Simulation summary

Task: estimate the HSE06 on r2SCAN+rVV10 geometries result for a slab model of the orthorhombic Pca21 HfO2 (011) surface (free-standing, 8 cation layers) (polarization along c, 2 F⁻ adsorbed on the positive surface and 2 O replaced by F on the negative surface per 37 Å² cell) (remark: not checked against measurements; it may have no barrier to the lower form; only metastable).
Answer: electron potential energy in vacuum outside the positive polar surface minus that outside the negative one 0.40 eV

Q: What does LDA on r2SCAN+rVV10 geometries give for a slab model of the orthorhombic Pca21 Hf0.5Zr0.5O2 (111) surface (free-standing, 5 cation layers) (P ∥ c, alternating Hf/Zr planes, 1 × (OH⁻ on the P+ face, H⁺ on the P− face) adsorbed per 45 Å²) (remark: not checked against measurements; sensitive to the arrangement of H)?
A: The electron potential energy in vacuum outside the positive polar surface minus that outside the negative one is 0.50 eV.